Simulation summary

* Hf₃Pt₂PdAl₃ [P-62m]: HSE06 formation energy from the elements -1.08 eV/atom
* Sr₃Au₂Sn₃Pb [P1], ordered P1 structure with 50% unlike-atom pairs: optB88-vdW (remark: doubtful: it includes the strain energy of another functional's geometry) formation energy from the elements -0.56 eV/atom
* WS₂ [R-3m]: r2SCAN-L (remark: doubtful: it includes the strain energy of another functional's geometry) formation energy from the elements -0.61 eV/atom [experimental value: WS2 (P63/mmc): formation enthalpy -259.41 kJ/mol, or -0.89619 eV/atom (298 K)]
* In₃Ga₂As₃Sb₂ [Imm2]: PBEsol formation energy from the elements -0.13 eV/atom
* Sn₂As₂Se₅ [P-3m1]: LDA (remark: doubtful: it includes the strain energy of another functional's geometry) formation energy from the elements -0.23 eV/atom
* Ta₅CuAl₄ [P4/mmm]: BEEF-vdW formation energy from the elements -0.16 eV/atom
* Pt₃Ni₃GeSi₂ [I-4m2]: r2SCAN formation energy from the elements -0.50 eV/atom
* PbCu₂SiTe₄ [I222]: r2SCAN formation energy from the elements -0.10 eV/atom
* CsYCdCl₆ [P312]: MS2 (remark: doubtful: it includes the strain energy of another functional's geometry) formation energy from the elements -2.02 eV/atom
* MnAu5 [C2/m]: PBEsol formation energy from the elements -0.02 eV/atom
* MgIr₂Ge₂ [Pmmn]: MS1 (remark: doubtful: it includes the strain energy of another functional's geometry) formation energy from the elements -0.36 eV/atom
* AlGa₃PAs₂Sb [P1]: r2SCAN formation energy from the elements -0.42 eV/atom
* RuIrCo₄ [C2/m]: PBEsol formation energy from the elements 0.49 eV/atom
* Ba₂Mo₂NO₅ [P4/mmm]: LDA (remark: doubtful: it includes the strain energy of another functional's geometry) formation energy from the elements -2.63 eV/atom
* BaCdBiBr [P4/nmm]: HSE06 (remark: doubtful: it includes the strain energy of another functional's geometry) formation energy from the elements -1.23 eV/atom
* HfPd₆Ge₆ [P6/mmm]: LDA (remark: doubtful: it includes the strain energy of another functional's geometry) formation energy from the elements -0.39 eV/atom
* TaMnIrRh [I-4m2]: LDA (remark: doubtful: it includes the strain energy of another functional's geometry) formation energy from the elements -0.37 eV/atom
* WGe [P4/nmm]: rVV10 formation energy from the elements 0.15 eV/atom
* ScTlSe₂O₈ [P-3m1]: HSE06 formation energy from the elements -1.41 eV/atom
* Lu₅BiTe₄ [Immm]: r2SCAN formation energy from the elements -1.19 eV/atom
* Pd₅Cu₃ [P4/mmm]: r2SCAN+SOC formation energy from the elements -0.09 eV/atom
* Mg₅RhCu [P4/mmm]: r2SCAN formation energy from the elements -0.13 eV/atom
* PbHgS₂ [P3m1]: RPA@r2SCAN formation energy from the elements -0.44 eV/atom
* Ca₂FeNi₃P₄ [P-4m2]: r2SCAN (remark: not the ground state; doubtful: it includes the strain energy of another functional's geometry) formation energy from the elements -0.82 eV/atom